Within PBEsol, orthorhombic Ca₂Si (+5.4% shear strain between [100] and [010]) is found to have a nearest-neighbor distance averaged over all atoms of 2.982 Å, a min. Ca–1NN distance of 2.930 Å and a longest Ca bond length in the first coordination shell of 3.291 Å.
monoclinic NiCo₆Fe₇ (space group P2/m) (+1% biaxial strain in the (001) plane, other dimensions held) was studied in PBE, where its DOS within ~0.4 eV of EF equals 0.803 states/eV per atom, its spin polarization around the Fermi energy equals -62.44 %, its maximum spin magnetic moment on a single atom equals 2.843 μ_B, its energy difference ΔE with respect to the unstrained lattice equals 3.124 meV per atom and its ⟨σ∥⟩ (tension positive) equals 4.202 GPa.
Within PBE, 4H-Cu (space group P63/mmc) (remark: without LO-TO splitting) is found to have a highest optical phonon frequency at Γ of 240 cm⁻¹.
Pt3S2Se4 (space group C2/m) (C2/m order with 50% unlike pairs) was studied in r²SCAN+rVV10 (remark: doubtful: it includes the strain energy of another functional's geometry), where its enthalpy of formation equals -0.4 eV atom⁻¹.